Calculated properties

| Compound | Symmetry | Case | Method | Remark | Result |
|---|---|---|---|---|---|
| Pca21 HfO₂(001) capacitor with NiO₂-terminated LaNiO₃(001) electrodes under short-circuit boundary conditions | - | 8-cation-plane film, cubic perovskite LaNiO₃ lattice-matched to the film, atomically abrupt single-domain model, cubic fluorite (Fm-3m) reference for P | PBEsol in Quantum ESPRESSO on r²SCAN+rVV10 geometries | the same calculation in HSE06 missed its lab check; the electrode is strained by up to 6.6%; an electrode reconstructed; sensitive to spin; a band edge is near the Fermi level in r2SCAN+rVV10, so carriers may spill into the film | EC − EF at the interface that the polarisation points away from 4.24 eV; φBn at the interface where P points from the film into the electrode 4.23 eV; Schottky barrier for holes ΦBp (P away from the contact) 0.15 eV; hole barrier height for polarization directed toward the interface 0.17 eV |
| B at a subsurface interstitial position under TiN(100) | - | B in its lowest-energy position at depths up to 2.15 Å, 1.4 atoms nm⁻² | RPBE on rescaled rev-vdW-DF2 geometries | the same calculation in rev-vdW-DF2 missed its lab check on pure metals | boron absorption energy (gas reference: BH₃ minus 3/2 H₂, negative for exothermic uptake) 3.02 eV; energy referenced to boron adsorbed on the surface 2.08 eV |
| Mn on the Ru sublattice at the Σ7 (321)[-111] symmetric tilt GB of CsCl-ordered RuAl | - | Γ = 1/1.00 atoms/nm² | DFT (r2SCAN) | not checked against measurements; the host has moments that may be an artifact | effect of solute on work of separation, per solute atom, Rice-Wang (positive = cohesion-enhancing, negative = embrittling), ground-state solute site on either fracture surface -0.59 eV; Δ(2γ_int), solute at its most stable site on either fracture surface -0.09 J/m2; surface segregation energy from a substitutional site in bulk RuAl, solute at its most stable site on either fracture surface (negative if bound) -0.77 eV |
| Mo | Im-3m, cubic | ordered alloy with Nb on 1 of 16 Mo sites, Mo₁₅Nb (Pm-3m), neutral cell, [100] uniaxial tension with lateral and shear stresses relaxed | DFT (r2SCAN) | - | length of the most stretched Mo–Mo bond at 0% tensile strain 3.176 Å; length of the most stretched Mo–Mo bond at 1% tensile strain 3.209 Å; length of the most stretched Mo–Mo bond at 2.5% tensile strain 3.259 Å; length of the most stretched Mo–Mo bond at 5% tensile strain 3.344 Å; length of the most stretched Mo–Mo bond at 7.5% tensile strain 3.430 Å; length of the most stretched Mo–Mo bond at 10% tensile strain 3.517 Å |
| tetragonal rutile SnO₂ | - | pair made of hydrogen in an interstitial position and indium at the tin position, +1 charge state, S = 1/2, symmetry close to C1 | hybrid DFT (HSE06) | - | total net spin on hydrogen atoms 0.00 electrons; total net spin on indium atoms -0.01 electrons; total net spin on oxygen atoms 1.02 electrons; total net spin on tin atoms -0.02 electrons |
| bond scission of adsorbed CH₃CH₂CH₂ that gives CH₃CHCH₂* and H* on iridium (100) | - | - | harmonic transition-state theory on rev-vdW-DF2 | this method missed its lab check on barriers | decadic logarithm of the forward rate coefficient in s⁻¹ at 200 °C 11.2; decadic logarithm of the forward rate coefficient in s⁻¹ at 300 °C 11.5; decadic logarithm of the forward rate coefficient in s⁻¹ at 400 °C 11.6; lg(k_rev/s⁻¹) at 300 °C, site-normalised, unit coverages 5.3 |
| hydroxylated MgO(111) surface (13.1 bridging OH per nm²) after substitution of 6.6 OH per nm² with Br | - | surface area of 0.92 nm² per cell | RPBE//r²SCAN+rVV10 | a rebuilt layer, which a real surface needn't reach | change in the vacuum level from the unmodified surface, with potentials aligned deep in the slab 4.30 eV |
| N on O's site with added H near the interface of amorphous SiO₂ on amorphous InGaZnO₄ (model 2) | - | a-InGaZnO₄ side of interface 2, d = 3.5 Å | hybrid DFT (HSE06) | one site in one model; the passivant doesn't stay bonded at the defect; this method missed its lab check | isotropic N-14 hyperfine coupling constant of the atom with the largest spin density, charge state +1 31.6 MHz |